Computed values

We ran PET-OMAD-S (machine-learned potential) on SrPd4Si2 (P42/mnm) (remark: without LO-TO splitting) and found that its highest-frequency Γ mode without LO–TO splitting is 316 cm-1.